First-principles data

Cu3Au-type HfIr3, (111) surface orientation, in-plane transport direction orthogonal to [10-1], no grain boundaries, purely diffuse surface scattering by r2SCAN + a Boltzmann size-effect model (remark: not checked against measurements; its bulk resistivity comes from a calculation that missed its lab check) => resistivity of a 5 nm wide square wire at 295 K 27.6 uOhm cm, resistivity of a 10 nm wide square wire at 295 K 19.1 uOhm cm, resistivity of a 20 nm wide square wire at 295 K 14.8 uOhm cm